HSE06 on r²SCAN+rVV10 geometries run on free-standing (011) slab of monoclinic (P21/c) HfO2 with 8 cation layers, ε_∥ = -1.5% (biaxial), no surface passivation (remark: not checked against measurements) finished: surface formation energy (mean of both faces, relative to the equally strained crystal) = 1.64 J m⁻², total energy minus that of the strain-free bulk P21/c structure = 487.8 meV per cation, parent-crystal energy at the film's strain, referenced to the bulk monoclinic P21/c phase at zero strain = 24.1 meV per cation, abs. face-to-face vacuum-level offset = 0.00 eV